DFT results

At the r2SCAN level, O substituting for N in Zr6In2N (Fm-3m) (1 in 4) shows an energy of substitution of -1.98 eV.